Calculations on an atomically thin sheet of niobium disulphide (two monolayers stacked with a 180° twist, sulfur above sulfur) with PBE+D3(BJ) yield a mean density of states in a window of roughly ±0.2 eV centred on E<sub>F</sub> of 0.566 states/eV per atom and a bilayer E<sub>bind</sub> per unit area of 0.379 J m⁻².
With DFT-LDA, we obtain for an atomically thin sheet of TaSTe a mean density of states in a window of roughly ±0.2 eV centred on E<sub>F</sub> of 0.713 states/eV per atom.
Calculations on an atomically thin sheet of titanium diselenide (bilayer, parallel stacking, Se over Se) with rev-vdW-DF2 yield a mean density of states in a window of roughly ±0.2 eV centred on E<sub>F</sub> of 0.318 states/eV per atom and a bilayer E<sub>bind</sub> per unit area of 0.248 J m⁻².
Calculations on an atomically thin sheet of tantalum(IV) sulfide (two stacked monolayers, same orientation, sulfur over hollow sites) with PBE+rVV10L yield a mean density of states in a window of roughly ±0.2 eV centred on E<sub>F</sub> of 0.732 states/eV per atom.
With DFT-LDA, we obtain for an atomically thin sheet of TiSSe (180°-twisted bilayer, Se-on-S stacking) a mean density of states in a window of roughly ±0.2 eV centred on E<sub>F</sub> of 0.251 states/eV per atom.
Calculations on a sheet of Ti2Te2P (two layers, parallel, Te over P) with r2SCAN+D3(BJ) yield a mean density of states in a window of roughly ±0.2 eV centred on E<sub>F</sub> of 0.396 states/eV per atom and a bilayer E<sub>bind</sub> per unit area of 0.439 J m⁻².
Calculations on an atomically thin sheet of silicon (bilayer, parallel stacking, Si over Si) with DFT-LDA yield a mean density of states in a window of roughly ±0.2 eV centred on E<sub>F</sub> of 0.311 states/eV per atom and a bilayer E<sub>bind</sub> per unit area of 1.147 J m⁻².
With DFT-LDA, we obtain for an atomically thin sheet of Ta<sub>2</sub>SiS<sub>2</sub> a mean density of states in a window of roughly ±0.2 eV centred on E<sub>F</sub> of 0.361 states/eV per atom.
Calculations on an atomically thin sheet of Cr<sub>2</sub>S<sub>2</sub>Se (bilayer, parallel stacking, S over S) with PBE+D3(BJ) yield a mean density of states in a window of roughly ±0.2 eV centred on E<sub>F</sub> of 0.673 states/eV per atom, a near-E<sub>F</sub> spin polarization of 14.68 % and a max. atomic spin moment m<sub>s</sub> of 2.283 μB.
With DFT-LDA, we obtain for a sheet of SnSeTe (two layers, parallel, Te over Se) a mean density of states in a window of roughly ±0.2 eV centred on E<sub>F</sub> of 0.442 states/eV per atom.
Calculations on a sheet of CuAl2S4 (two layers, parallel, S over a deeper S) with PBEsol+D3(BJ) yield a mean density of states in a window of roughly ±0.2 eV centred on E<sub>F</sub> of 0.321 states/eV per atom and a bilayer E<sub>bind</sub> per unit area of 0.984 J m⁻².
Calculations on a sheet of TaSe2 (two layers, turned 180°, Se over Ta) with DFT-LDA yield a mean density of states in a window of roughly ±0.2 eV centred on E<sub>F</sub> of 0.819 states/eV per atom.
Calculations on an atomically thin sheet of TaSSe (parallel-stacked bilayer, Se on top of Ta) with PBE+D3(BJ) yield a mean density of states in a window of roughly ±0.2 eV centred on E<sub>F</sub> of 0.768 states/eV per atom and a bilayer E<sub>bind</sub> per unit area of 0.536 J m⁻².
Calculations on an atomically thin sheet of SnSTe (bilayer, parallel stacking, Te over Te) with DFT-LDA yield a mean density of states in a window of roughly ±0.2 eV centred on E<sub>F</sub> of 0.332 states/eV per atom.
Calculations on an atomically thin sheet of HfSTe (180°-twisted bilayer, S-on-Hf stacking) with LDA (VWN) yield a mean density of states in a window of roughly ±0.2 eV centred on E<sub>F</sub> of 0.331 states/eV per atom.
With PBE+D3(BJ), we obtain for an atomically thin sheet of Al<sub>2</sub>GeI<sub>2</sub> (two monolayers stacked with a 180° twist, iodine above iodine) a mean density of states in a window of roughly ±0.2 eV centred on E<sub>F</sub> of 0.213 states/eV per atom and a bilayer E<sub>bind</sub> per unit area of 0.190 J m⁻².
With PBE+D3(BJ), we obtain for a sheet of VTe2 (two layers, parallel, Te over V) a mean density of states in a window of roughly ±0.2 eV centred on E<sub>F</sub> of 0.638 states/eV per atom, a near-E<sub>F</sub> spin polarization of -9.23 %, a max. atomic spin moment m<sub>s</sub> of 0.721 μB and a bilayer E<sub>bind</sub> per unit area of 0.585 J m⁻².
With DFT-LDA, we obtain for an atomically thin sheet of CrPI (two stacked monolayers, same orientation, phosphorus over hollow sites) a mean density of states in a window of roughly ±0.2 eV centred on E<sub>F</sub> of 0.661 states/eV per atom, a near-E<sub>F</sub> spin polarization of 70.72 %, a max. atomic spin moment m<sub>s</sub> of 2.112 μB and a bilayer E<sub>bind</sub> per unit area of 0.392 J m⁻².
Calculations on an atomically thin sheet of NbSeTe (parallel-stacked bilayer, Se on top of Te) with DFT-LDA yield a mean density of states in a window of roughly ±0.2 eV centred on E<sub>F</sub> of 1.047 states/eV per atom.
With DFT-LDA, we obtain for an atomically thin sheet of gallium antimonide (180°-twisted bilayer, Sb-on-Ga stacking) a mean density of states in a window of roughly ±0.2 eV centred on E<sub>F</sub> of 0.404 states/eV per atom and a bilayer E<sub>bind</sub> per unit area of 0.326 J m⁻².
With GGA-PBEsol, we obtain for an atomically thin sheet of B<sub>2</sub>CTe a mean density of states in a window of roughly ±0.2 eV centred on E<sub>F</sub> of 0.245 states/eV per atom.
With PBE+D3(BJ), we obtain for an atomically thin sheet of PtNiSe<sub>2</sub> (180°-twisted bilayer, Se-on-Pt stacking) a mean density of states in a window of roughly ±0.2 eV centred on E<sub>F</sub> of 0.598 states/eV per atom and a bilayer E<sub>bind</sub> per unit area of 0.724 J m⁻².
Calculations on an atomically thin sheet of iridium dioxide (bilayer, parallel stacking, O over O) with rev-vdW-DF2 yield a mean density of states in a window of roughly ±0.2 eV centred on E<sub>F</sub> of 0.842 states/eV per atom and a bilayer E<sub>bind</sub> per unit area of 0.217 J m⁻².
Calculations on an atomically thin sheet of MgSiS<sub>3</sub> (2L, θ = 0°, S aligned over a deeper S atom) with rev-vdW-DF2 yield a mean density of states in a window of roughly ±0.2 eV centred on E<sub>F</sub> of 0.329 states/eV per atom and a bilayer E<sub>bind</sub> per unit area of 0.446 J m⁻².
With PBE+D3(BJ), we obtain for a sheet of NbSSe (two layers, parallel, Se over a hollow) a mean density of states in a window of roughly ±0.2 eV centred on E<sub>F</sub> of 0.894 states/eV per atom and a bilayer E<sub>bind</sub> per unit area of 0.566 J m⁻².
With PBE+D3(BJ), we obtain for an atomically thin sheet of titanium(IV) sulfide (bilayer, parallel stacking, S over S) a mean density of states in a window of roughly ±0.2 eV centred on E<sub>F</sub> of 0.142 states/eV per atom and a bilayer E<sub>bind</sub> per unit area of 0.339 J m⁻².
Calculations on an atomically thin sheet of InPN<sub>2</sub> (double layer, 180° relative rotation, N facing a hollow of the other layer) with PBE+D3 yield a mean density of states in a window of roughly ±0.2 eV centred on E<sub>F</sub> of 0.222 states/eV per atom.
With rev-vdW-DF2, we obtain for an atomically thin sheet of HgGeSe<sub>2</sub> (double layer, 180° relative rotation, Se facing a hollow of the other layer) a mean density of states in a window of roughly ±0.2 eV centred on E<sub>F</sub> of 0.192 states/eV per atom and a bilayer E<sub>bind</sub> per unit area of 0.367 J m⁻².
With PBE+D3(BJ), we obtain for a sheet of NbNI a mean density of states in a window of roughly ±0.2 eV centred on E<sub>F</sub> of 0.572 states/eV per atom.
Calculations on an atomically thin sheet of vanadium disulfide (bilayer, parallel stacking, S over S) with PBE+D3(BJ) yield a mean density of states in a window of roughly ±0.2 eV centred on E<sub>F</sub> of 0.397 states/eV per atom, a near-E<sub>F</sub> spin polarization of -22.03 %, a max. atomic spin moment m<sub>s</sub> of 0.801 μB and a bilayer E<sub>bind</sub> per unit area of 0.381 J m⁻².
Calculations on a sheet of SiTe2 (two layers, turned 180°, Te over Si) with PBE+D3(BJ) yield a mean density of states in a window of roughly ±0.2 eV centred on E<sub>F</sub> of 0.469 states/eV per atom and a bilayer E<sub>bind</sub> per unit area of 0.392 J m⁻².
With DFT-LDA, we obtain for an atomically thin sheet of HfSeTe a mean density of states in a window of roughly ±0.2 eV centred on E<sub>F</sub> of 0.244 states/eV per atom.